Simulation summary

When I4mm Pb2ZrTiO6(110) [perovskite (100)] on Pm-3m BaZrO3(100) is calculated with r2SCAN+rVV10 with HSE06 band edges (remark: this method missed its lab check), the Ec(film) - Ec(substrate) is -0.85 eV.